{"formula": "In₄CdSb₄S(112̄0) surface", "sg": "No. 160", "case": "4.5 Å thick", "xc": "LDA", "CBM depth below vacuum [eV]": 3.91}